Formula & Space group & System & Method & Remark & Result \\
\hline
RbK2Mn2F7 & I4/mmm & - & r²SCAN+U & - & total magnetic moment per atom 0.00 μB per atom \\
ε-Cu₁₅Si₄ & - & - & r2SCAN & - & dω_max/dP 3.5 cm-1/GPa; mode Grüneisen parameter γ(ω_max) 1.76; minimum mode Grüneisen parameter for frequencies at or above 50 cm-1 1.76; K 163 GPa \\
ZnHgTe₂ & Pmn2₁, orthorhombic & - & r²SCAN+SOC & The undoped crystal's own electrons and holes change the coefficient by 10 μV/K or more up to 10¹⁸ per cm³ at 600 K and up to 10¹⁹ at 900 K, and the second set's often at heavier doping and lower temperature too. Those values, of which some even have their sign reversed, hang on the gap, and on giving electrons and holes the same relaxation time. r2SCAN usually makes a gap too narrow. HSE06 gives these bands a gap of 0.69 eV & intrinsic charge-carrier density (n_i, 300 K) 2.8e+15 cm⁻³; intrinsic charge-carrier density (n_i, 600 K) 2.2e+17 cm⁻³; intrinsic charge-carrier density (n_i, 900 K) 1.3e+18 cm⁻³ \\
FeLiSe₄O₁₀ & Pnc2, orthorhombic & - & r²SCAN+U & without LO-TO splitting & highest phonon wavenumber at q = 0 (without LO–TO splitting) 906 cm-1 \\
VIn₃O₇ & Cmcm, orthorhombic & - & HSE06 & - & optical permittivity ε_opt 5.46; optical refractive index 2.34; birefringence magnitude 0.379; sub-gap reflectivity R 0.160; optical polarizability 18.8 Å³ per formula unit \\
K2NiF4-type dibarium stannate & - & - & r2SCAN & - & average Ba vibrational frequency ω_av 107 cm-1; average Sn vibrational frequency ω_av 217 cm-1; average O vibrational frequency ω_av 355 cm-1 \\
YSeO₃F & P2₁/c, monoclinic & - & r2SCAN & - & average Y vibrational frequency ω_av 184 cm-1; average Se vibrational frequency ω_av 263 cm-1; average O vibrational frequency ω_av 427 cm-1; average F vibrational frequency ω_av 288 cm-1 \\
CaSi₃ & I4/mmm, tetragonal & - & r2SCAN & - & plasma frequency ω_p 4.6 eV; ⟨v_F²⟩^(1/2) 0.73 ×10⁶ m/s; logarithmic average phonon frequency ω_log 23 meV; coupling-weighted RMS phonon energy 26 meV; λ⟨(ħω)²⟩ 360 meV²; phonon energy at which the cumulative electron-phonon coupling λ(ω) reaches half its total 22 meV \\
CeCrOS2 & C2/m & - & r2SCAN & - & closest Cr–O contact distance 1.97 Å; closest Ce–O contact distance 2.32 Å; closest Cr–S contact distance 2.44 Å \\
YbCsS₂ & P6₃/mmc, hexagonal & at a temperature of 600 K & r²SCAN+rVV10 & - & third- to second-order force ratio F_3/F_2 in percent at classical thermal displacements 30; percentage contribution of four-phonon processes to the scattering of heat-carrying phonons 31; percentage of lattice thermal conductivity from wave-like tunnelling 3 \\
MoSc₃O₇ & C222₁, orthorhombic & - & r²SCAN+U & - & V/N 11.4 Å3/atom \\
ZnMg₁₅O₁₆ & P4/mmm, tetragonal & at a temperature of 600 K & r2SCAN & - & third- to second-order force ratio F_3/F_2 in percent at classical thermal displacements 17; percentage contribution of four-phonon processes to the scattering of heat-carrying phonons 14 \\